DFT-HSE06 predicts that the Zr-Cu-Ga compound ZrCuGa in P63/mmc (r2SCAN structure) (remark: the lattice has imaginary phonons at 295 K in one or more functionals) has a ballistic conductance per area (across the (0001) plane) of 0.611 ×10¹⁵ S/m², a ballistic conductance per area (across the (10-10) plane) of 0.552 ×10¹⁵ S/m², a ballistic conductance per area (across the (11-20) plane) of 0.565 ×10¹⁵ S/m² and a ballistic conductance per area (across the (10-11) plane) of 0.613 ×10¹⁵ S/m².
LAK gives the Sc-Pd-Zn compound ScPdZn in Cmcm (r2SCAN structure, axes a < c < b) a ballistic conductance per area (across the (001) plane) of 0.600 ×10¹⁵ S/m², a ballistic conductance per area (across the (100) plane) of 0.680 ×10¹⁵ S/m², a ballistic conductance per area (across the (010) plane) of 0.580 ×10¹⁵ S/m², a ballistic conductance per area (across the (110) plane) of 0.675 ×10¹⁵ S/m², a ballistic conductance per area (across the (101) plane) of 0.615 ×10¹⁵ S/m² and a ballistic conductance per area (across the (011) plane) of 0.570 ×10¹⁵ S/m².
r²SCAN+SOC predicts that the K-Au-Sn compound KAu3Sn3 in Pmmn (r2SCAN structure, axes a < b < c) has a ballistic conductance per area (across the (001) plane) of 0.374 ×10¹⁵ S/m², a ballistic conductance per area (across the (100) plane) of 0.387 ×10¹⁵ S/m², a ballistic conductance per area (across the (010) plane) of 0.284 ×10¹⁵ S/m², a ballistic conductance per area (across the (110) plane) of 0.364 ×10¹⁵ S/m², a ballistic conductance per area (across the (101) plane) of 0.380 ×10¹⁵ S/m² and a ballistic conductance per area (across the (011) plane) of 0.316 ×10¹⁵ S/m².
DFT-PBEsol gives the Pt-Ga compound PtGa in P213 (r2SCAN structure) a ballistic conductance per area (across the (001) plane) of 0.287 ×10¹⁵ S/m², a ballistic conductance per area (across the (110) plane) of 0.285 ×10¹⁵ S/m² and a ballistic conductance per area (across the (111) plane) of 0.291 ×10¹⁵ S/m².
DFT-r2SCAN predicts that the Hf-Be compound HfBe2 in P6/mmm (remark: not checked against measurements; the lattice has imaginary phonons at 295 K in one or more functionals) has a ballistic conductance per area (across the (0001) plane) of 0.935 ×10¹⁵ S/m², a ballistic conductance per area (across the (10-10) plane) of 0.736 ×10¹⁵ S/m², a ballistic conductance per area (across the (11-20) plane) of 0.746 ×10¹⁵ S/m², a ballistic conductance per area (across the (10-11) plane) of 0.887 ×10¹⁵ S/m² and a ballistic conductance per area (mean over all planes) of 0.830 ×10¹⁵ S/m².
TASK gives LiPt7 in Fm-3m (remark: not checked against measurements) a ballistic conductance per area (across the (001) plane) of 1.39 ×10¹⁵ S/m², a ballistic conductance per area (across the (110) plane) of 1.39 ×10¹⁵ S/m², a ballistic conductance per area (across the (111) plane) of 1.31 ×10¹⁵ S/m² and a ballistic conductance per area (mean over all planes) of 1.39 ×10¹⁵ S/m².
DFT-HSE06 gives the Ca-Pd compound Ca3Pd in Pnma (r2SCAN structure, axes c < a < b) a ballistic conductance per area (across the (001) plane) of 0.324 ×10¹⁵ S/m², a ballistic conductance per area (across the (100) plane) of 0.308 ×10¹⁵ S/m², a ballistic conductance per area (across the (010) plane) of 0.266 ×10¹⁵ S/m², a ballistic conductance per area (across the (110) plane) of 0.297 ×10¹⁵ S/m², a ballistic conductance per area (across the (101) plane) of 0.308 ×10¹⁵ S/m² and a ballistic conductance per area (across the (011) plane) of 0.307 ×10¹⁵ S/m².
r²SCAN+SOC gives yttrium rhodium silicide (YRhSi) in Pnma (r2SCAN structure, axes b < a < c) a ballistic conductance per area (across the (111) plane) of 0.374 ×10¹⁵ S/m².
DFT-r2SCAN gives the La-Au-In compound LaAuIn in P-62m (r2SCAN structure) a ballistic conductance per area (across the (0001) plane) of 0.370 ×10¹⁵ S/m², a ballistic conductance per area (across the (10-10) plane) of 0.194 ×10¹⁵ S/m², a ballistic conductance per area (across the (11-20) plane) of 0.194 ×10¹⁵ S/m² and a ballistic conductance per area (across the (10-11) plane) of 0.341 ×10¹⁵ S/m².
DFT-r2SCAN gives sodium palladium hydride (NaPd3H2) in Cmmm (r2SCAN structure, axes c < a < b) a ballistic conductance per area (across the (111) plane) of 0.571 ×10¹⁵ S/m².
DFT-r2SCAN gives LiRhAl2 in Fm-3m (r2SCAN structure) a ballistic conductance per area (across the (001) plane) of 0.899 ×10¹⁵ S/m², a ballistic conductance per area (across the (110) plane) of 0.886 ×10¹⁵ S/m² and a ballistic conductance per area (across the (111) plane) of 0.899 ×10¹⁵ S/m².
DFT-r2SCAN predicts that beta-Sr2GeN2 (r2SCAN structure, axes a < b < c) (remark: its Fermi surface is small, so slight doping could change this greatly) has a ballistic conductance per area (across the (001) plane) of 0.0192 ×10¹⁵ S/m², a ballistic conductance per area (across the (100) plane) of 0.0350 ×10¹⁵ S/m², a ballistic conductance per area (across the (010) plane) of 0.00874 ×10¹⁵ S/m², a ballistic conductance per area (across the (110) plane) of 0.0319 ×10¹⁵ S/m², a ballistic conductance per area (across the (101) plane) of 0.0331 ×10¹⁵ S/m² and a ballistic conductance per area (across the (011) plane) of 0.0153 ×10¹⁵ S/m².
LAK predicts that Sr10Al4Si6O in Immm (r2SCAN structure, axes a < b < c) has a ballistic conductance per area (across the (001) plane) of 0.0118 ×10¹⁵ S/m², a ballistic conductance per area (across the (100) plane) of 0.126 ×10¹⁵ S/m², a ballistic conductance per area (across the (010) plane) of 0.0103 ×10¹⁵ S/m², a ballistic conductance per area (across the (110) plane) of 0.119 ×10¹⁵ S/m², a ballistic conductance per area (across the (101) plane) of 0.122 ×10¹⁵ S/m² and a ballistic conductance per area (across the (011) plane) of 0.0115 ×10¹⁵ S/m².
r²SCAN+SOC predicts that tungsten nickel phosphide (WNiP) in P-62m (r2SCAN structure) has a ballistic conductance per area (across the (0001) plane) of 0.393 ×10¹⁵ S/m², a ballistic conductance per area (across the (10-10) plane) of 0.434 ×10¹⁵ S/m², a ballistic conductance per area (across the (11-20) plane) of 0.439 ×10¹⁵ S/m² and a ballistic conductance per area (across the (10-11) plane) of 0.412 ×10¹⁵ S/m².
DFT-PBEsol predicts that anti-rutile Ti2N (remark: not checked against measurements) has a ballistic conductance per area (across the (001) plane) of 0.822 ×10¹⁵ S/m², a ballistic conductance per area (across the (100) plane) of 0.454 ×10¹⁵ S/m², a ballistic conductance per area (across the (110) plane) of 0.450 ×10¹⁵ S/m², a ballistic conductance per area (across the (101) plane) of 0.746 ×10¹⁵ S/m², a ballistic conductance per area (across the (111) plane) of 0.699 ×10¹⁵ S/m² and a ballistic conductance per area (mean over all planes) of 0.597 ×10¹⁵ S/m².
LAK predicts that the Sr-Pd compound SrPd5 in P6/mmm (remark: not checked against measurements) has a ballistic conductance per area (across the (0001) plane) of 0.805 ×10¹⁵ S/m², a ballistic conductance per area (across the (10-10) plane) of 0.553 ×10¹⁵ S/m², a ballistic conductance per area (across the (11-20) plane) of 0.562 ×10¹⁵ S/m², a ballistic conductance per area (across the (10-11) plane) of 0.780 ×10¹⁵ S/m² and a ballistic conductance per area (mean over all planes) of 0.701 ×10¹⁵ S/m².
r²SCAN+SOC gives zirconium ruthenium silicide (ZrRuSi) in P-62m (r2SCAN structure) a ballistic conductance per area (across the (0001) plane) of 0.808 ×10¹⁵ S/m², a ballistic conductance per area (across the (10-10) plane) of 0.221 ×10¹⁵ S/m², a ballistic conductance per area (across the (11-20) plane) of 0.219 ×10¹⁵ S/m² and a ballistic conductance per area (across the (10-11) plane) of 0.710 ×10¹⁵ S/m².
DFT-PBEsol gives copper sulfide (CuS2) in Pnnm (r2SCAN structure, axes c < a < b) a ballistic conductance per area (across the (001) plane) of 0.589 ×10¹⁵ S/m², a ballistic conductance per area (across the (100) plane) of 0.710 ×10¹⁵ S/m², a ballistic conductance per area (across the (010) plane) of 0.492 ×10¹⁵ S/m², a ballistic conductance per area (across the (110) plane) of 0.665 ×10¹⁵ S/m², a ballistic conductance per area (across the (101) plane) of 0.618 ×10¹⁵ S/m² and a ballistic conductance per area (across the (011) plane) of 0.589 ×10¹⁵ S/m².
DFT-HSE06 gives La3Tl5 in Cmcm (r2SCAN structure, axes b < a < c) a ballistic conductance per area (across the (001) plane) of 0.249 ×10¹⁵ S/m², a ballistic conductance per area (across the (100) plane) of 0.255 ×10¹⁵ S/m², a ballistic conductance per area (across the (010) plane) of 0.206 ×10¹⁵ S/m², a ballistic conductance per area (across the (110) plane) of 0.229 ×10¹⁵ S/m², a ballistic conductance per area (across the (101) plane) of 0.248 ×10¹⁵ S/m² and a ballistic conductance per area (across the (011) plane) of 0.238 ×10¹⁵ S/m².
DFT-PBEsol predicts that shandite-type Pb2Rh3Se2 (r2SCAN structure) has a ballistic conductance per area (across the (0001) plane) of 0.276 ×10¹⁵ S/m², a ballistic conductance per area (across the (10-10) plane) of 0.331 ×10¹⁵ S/m², a ballistic conductance per area (across the (11-20) plane) of 0.328 ×10¹⁵ S/m² and a ballistic conductance per area (across the (10-11) plane) of 0.330 ×10¹⁵ S/m².
DFT-PBEsol gives the Y-Au compound YAu in Cmcm (r2SCAN structure, axes a < c < b) a ballistic conductance per area (across the (001) plane) of 0.476 ×10¹⁵ S/m², a ballistic conductance per area (across the (100) plane) of 0.467 ×10¹⁵ S/m², a ballistic conductance per area (across the (010) plane) of 0.440 ×10¹⁵ S/m², a ballistic conductance per area (across the (110) plane) of 0.488 ×10¹⁵ S/m², a ballistic conductance per area (across the (101) plane) of 0.515 ×10¹⁵ S/m² and a ballistic conductance per area (across the (011) plane) of 0.466 ×10¹⁵ S/m².
r²SCAN+SOC predicts that the Pt-Cu-Al compound Pt2CuAl in P4/mmm (r2SCAN structure) has a ballistic conductance per area (across the (001) plane) of 0.413 ×10¹⁵ S/m², a ballistic conductance per area (across the (100) plane) of 0.328 ×10¹⁵ S/m², a ballistic conductance per area (across the (110) plane) of 0.315 ×10¹⁵ S/m², a ballistic conductance per area (across the (101) plane) of 0.394 ×10¹⁵ S/m² and a ballistic conductance per area (across the (111) plane) of 0.366 ×10¹⁵ S/m².
DFT-HSE06 predicts that D024 Pt3Zr in P63/mmc (r2SCAN structure) has a ballistic conductance per area (across the (0001) plane) of 0.157 ×10¹⁵ S/m², a ballistic conductance per area (across the (10-10) plane) of 0.0984 ×10¹⁵ S/m², a ballistic conductance per area (across the (11-20) plane) of 0.0984 ×10¹⁵ S/m² and a ballistic conductance per area (across the (10-11) plane) of 0.113 ×10¹⁵ S/m².
LAK gives the Ta-Rh compound TaRh2 in Pnma (r2SCAN structure, axes b < a < c) a ballistic conductance per area (across the (111) plane) of 0.292 ×10¹⁵ S/m².